Compound	Space group	Functional	Result
Ta₂GaGe	R3m, #160	PET-OMAD-S (machine-learned potential)	G_VRH 47.20 GPa; E_Hill 129.7 GPa; elastic modulus C11 240.1 GPa; elastic modulus C12 178.1 GPa; elastic modulus C13 92.58 GPa; elastic modulus C33 330.9 GPa
Ir₂InSn	P4/mmm, #123	PET-OMAD-S (machine-learned potential)	G_VRH 61.82 GPa; E_Hill 167.2 GPa; elastic modulus C11 255.3 GPa; elastic modulus C12 158.4 GPa; elastic modulus C13 150.8 GPa; elastic modulus C33 265.7 GPa
ZrTaNb₂N₄	P3m1, #156	MACE-MPA-0 (machine-learned potential)	G_VRH 170.4 GPa; E_Hill 435.3 GPa; elastic modulus C11 573.2 GPa; elastic modulus C12 201.5 GPa; elastic modulus C13 210.5 GPa; elastic modulus C33 541.4 GPa
CuAlW₂O₈	C2/c, #15	HSEsol	G_VRH 73.35 GPa; E_Hill 192.5 GPa; maximum zone-centre phonon frequency ω_max of the modelled cell 947.7 cm-1; Hill-averaged Poisson ratio 0.312; isotropic aggregate VP 5.836 km s⁻¹; S-wave velocity of the polycrystalline material 3.049 km s⁻¹
CaSr₄	R3̄m, #166	PET-OMAD-S (machine-learned potential)	G_VRH 8.74 GPa; E_Hill 21.46 GPa; elastic modulus C11 29.91 GPa; elastic modulus C12 6.59 GPa; elastic modulus C13 2.87 GPa; elastic modulus C33 33.86 GPa
WAlS₄	P2₁/c, #14	PET-OMAD-S (machine-learned potential)	G_VRH 50.07 GPa; E_Hill 111.8 GPa; maximum zone-centre phonon frequency ω_max of the modelled cell 445.1 cm-1; Hill-averaged Poisson ratio 0.117; isotropic aggregate VP 4.666 km s⁻¹; S-wave velocity of the polycrystalline material 3.074 km s⁻¹
B2 PdCu	-	PET-OMAD-S (machine-learned potential)	G_VRH 47.60 GPa; E_Hill 130.5 GPa; elastic modulus C11 184.9 GPa; elastic modulus C12 159.4 GPa; elastic modulus C44 105.3 GPa; Hill-averaged Poisson ratio 0.370
RhNiZn₂	P4/mmm, #123	PET-OMat-S (machine-learned potential)	G_VRH 66.77 GPa; E_Hill 175.8 GPa; elastic modulus C11 267.6 GPa; elastic modulus C12 69.13 GPa; elastic modulus C13 140.0 GPa; elastic modulus C33 199.9 GPa
SbAsN₆	R3, #146	PET-OMAD-S (machine-learned potential)	G_VRH 52.96 GPa; E_Hill 132.9 GPa; elastic modulus C11 107.4 GPa; elastic modulus C12 58.12 GPa; elastic modulus C13 39.20 GPa; elastic modulus C33 435.4 GPa
Ga5P4Sb	I-4m2	MACE-MPA-0 (machine-learned potential)	G_VRH 37.66 GPa; E_Hill 96.23 GPa; elastic modulus C11 124.0 GPa; elastic modulus C12 37.30 GPa; elastic modulus C13 55.75 GPa; elastic modulus C33 103.5 GPa
YScNi₄Ga₂	P6̄m2, #187	SevenNet-l3i5 (machine-learned potential)	G_VRH 39.57 GPa; E_Hill 106.9 GPa; elastic modulus C11 191.8 GPa; elastic modulus C12 108.7 GPa; elastic modulus C13 84.98 GPa; elastic modulus C33 148.4 GPa
Ba4O3	P-43m	DFT (PBEsol)	G_VRH 9.92 GPa; E_Hill 27.19 GPa; elastic modulus C11 43.79 GPa; elastic modulus C12 30.86 GPa; elastic modulus C44 13.21 GPa; Hill-averaged Poisson ratio 0.371
ScSiSe₃	R3̄, #148	PET-OMAD-S+D3(BJ) (machine-learned potential)	G_VRH 26.70 GPa; E_Hill 66.15 GPa; elastic modulus C11 110.3 GPa; elastic modulus C12 25.30 GPa; elastic modulus C13 19.14 GPa; elastic modulus C33 54.67 GPa
MgCdSe₂	I4̄2d, #122	PET-OMAD-S (machine-learned potential)	G_VRH 12.99 GPa; E_Hill 35.82 GPa; elastic modulus C11 58.24 GPa; elastic modulus C12 44.17 GPa; elastic modulus C13 44.44 GPa; elastic modulus C33 60.10 GPa
Zn2SeTe	I-42d	Stillinger-Weber (force field)	G_VRH 31.98 GPa; E_Hill 83.96 GPa; ΔE relative to P3m1 -14.51 meV/atom; Hill-averaged Poisson ratio 0.313; isotropic aggregate VP 4.632 km s⁻¹; S-wave velocity of the polycrystalline material 2.418 km s⁻¹
Rb2Na2MgZn3As4	Fmm2	DFT (PBEsol)	G_VRH 15.00 GPa; E_Hill 37.60 GPa; maximum zone-centre phonon frequency ω_max of the modelled cell 298.9 cm-1; RbNaMg₂As₂–RbNaZn₂As₂ mixing energy (P4mm endmembers as reference) -1.094 meV/atom; Hill-averaged Poisson ratio 0.253; isotropic aggregate VP 3.305 km s⁻¹